germanium (#227), ordered alloy with Se substituting for 1 of 16 Ge atoms, Ge₁₅Se (F-43m), uncharged cell, pure shear stress on (111) along [11-2], other stresses zero | r2SCAN meta-GGA (remark: not checked against measurements; earlier instabilities weren't tested) | relative change in theoretical shear strength compared with the undoped material -24.2 %